crystal & symmetry & case & method & remark & average change in sulfur 2p binding energy from its perfect-crystal value for 2 atoms 4.0 Å from the defect center (initial-state approximation) [eV] & initial-state ΔBE(Mo 3d) vs. defect-free crystal (single atom at r = 4.1 Å from defect center) [eV] \\
\hline
2H-MoS2 & P63/mmc & N on S's site next to Nb on Mo's site, 2H polytype, at the measured lattice, charge 0 & r²SCAN & such values missed their lab check, which had only other elements & -0.12 & -0.09 \\